{"formula": "ordered Sn0.125Ge0.875", "sg": "R3m", "case": "bismuth incorporated on the tin sublattice (Bi_Sn), site fraction 1/4", "xc": "PET-OMat-S (machine-learned potential)", "substitution energy [eV]": 0.65}
{"formula": "BaSr", "sg": "Pm-3m", "case": "Eu substituting for Ba, 1 in 16", "xc": "PBE", "substitution energy [eV]": 0.12}